Calculations on MoVCaO6 (Cc) with r²SCAN+U yield a mean net atomic charge of Ca from Bader analysis of 1.68 e, a mean net atomic charge of V from Bader analysis of 2.18 e, a mean net atomic charge of Mo from Bader analysis of 2.89 e and a mean net atomic charge of O from Bader analysis of -1.12 e.
Calculations on Bi2Ag5F12 (C2/m) with DFT-r2SCAN yield a mean net atomic charge of Ag from Bader analysis of 0.84 e, a mean net atomic charge of Bi from Bader analysis of 2.29 e and a mean net atomic charge of F from Bader analysis of -0.73 e.
With r²SCAN+rVV10, we obtain for Tl6Cs11Cl29 (C2/m) a mean net atomic charge of Cs from Bader analysis of 0.88 e, a mean net atomic charge of Tl from Bader analysis of 1.37 e and a mean net atomic charge of Cl from Bader analysis of -0.62 e.
Calculations on YAg2AsSe4 (P2/m) with DFT-r2SCAN yield a mean net atomic charge of Ag from Bader analysis of 0.42 e, a mean net atomic charge of Y from Bader analysis of 1.94 e, a mean net atomic charge of As from Bader analysis of 0.63 e and a mean net atomic charge of Se from Bader analysis of -0.85 e.
Calculations on Cm3SiS6Cl (P2_1) with DFT-r2SCAN yield a mean net Bader charge per curium atom of 1.91 e, a mean net atomic charge of Si from Bader analysis of 2.71 e, a mean net atomic charge of S from Bader analysis of -1.28 e and a mean net atomic charge of Cl from Bader analysis of -0.75 e.
With DFT-r2SCAN, we obtain for Ta4SrS8 (C2/m) a mean net atomic charge of Sr from Bader analysis of 1.60 e, a mean net atomic charge of Ta from Bader analysis of 1.80 e and a mean net atomic charge of S from Bader analysis of -1.10 e.
Calculations on SmOBr (P4/nmm) with r²SCAN+rVV10 yield a mean net atomic charge of Sm from Bader analysis of 2.14 e, a mean net atomic charge of O from Bader analysis of -1.38 e and a mean net atomic charge of Br from Bader analysis of -0.76 e.
Calculations on Co6Zr3Si5 (Pmmn) with DFT-r2SCAN yield a mean net atomic charge of Zr from Bader analysis of 1.66 e, a mean net atomic charge of Co from Bader analysis of -0.59 e and a mean net atomic charge of Si from Bader analysis of -0.30 e.
Calculations on PaSc2Tl3S6 (C2/m) with r²SCAN+rVV10 yield a mean net atomic charge of Tl from Bader analysis of 0.49 e, a mean net atomic charge of Sc from Bader analysis of 1.85 e, a mean net atomic charge of Pa from Bader analysis of 2.21 e and a mean net atomic charge of S from Bader analysis of -1.23 e.
With DFT-r2SCAN, we obtain for NiMg3Sc4 (P4/mmm) a mean net atomic charge of Sc from Bader analysis of 1.00 e, a mean net atomic charge of Mg from Bader analysis of -0.52 e and a mean net atomic charge of Ni from Bader analysis of -2.44 e.
Calculations on HfY4N5 (I4) with DFT-r2SCAN yield a mean net atomic charge of Y from Bader analysis of 1.90 e, a mean net atomic charge of Hf from Bader analysis of 2.26 e and a mean net atomic charge of N from Bader analysis of -1.97 e.
Calculations on C7H8O2 (P21/c) with r²SCAN+rVV10 yield a mean net atomic charge of C from Bader analysis of 0.25 e, a mean net atomic charge of H from Bader analysis of 0.08 e and a mean net atomic charge of O from Bader analysis of -1.18 e.
Calculations on DyCdInCl6 (P-31c) with r²SCAN+rVV10 yield a mean net atomic charge of Dy from Bader analysis of 2.13 e, a mean net atomic charge of Cd from Bader analysis of 1.23 e, a mean net atomic charge of In from Bader analysis of 0.85 e and a mean net atomic charge of Cl from Bader analysis of -0.70 e.
Calculations on CoMg3Sc3 (Fd-3m) with DFT-r2SCAN yield a mean net atomic charge of Sc from Bader analysis of 1.29 e, a mean net atomic charge of Mg from Bader analysis of -0.32 e and a mean net atomic charge of Co from Bader analysis of -2.93 e.
Calculations on calcium tungstate (P2_1/c) with DFT-r2SCAN yield a mean net atomic charge of Ca from Bader analysis of 1.63 e, a mean net atomic charge of W from Bader analysis of 3.17 e and a mean net atomic charge of O from Bader analysis of -1.20 e.
With DFT-r2SCAN, we obtain for TiTa3Mn8 (P3m1) a mean net atomic charge of Ti from Bader analysis of 1.29 e, a mean net atomic charge of Ta from Bader analysis of 0.54 e and a mean net atomic charge of Mn from Bader analysis of -0.36 e.